{"compound": "Ba1 O6 Sn1 Sr1 Ti1", "space_group": "Pmmm, #47", "method": "MACE-MPA-0 (machine-learned potential)", "remark": "doubtful: the cell and its end members may not have kept one structure", "energy of mixing from Ba2TiSnO6 and Sr2TiSnO6 in the P4/mmm structure [meV/atom]": 2.776}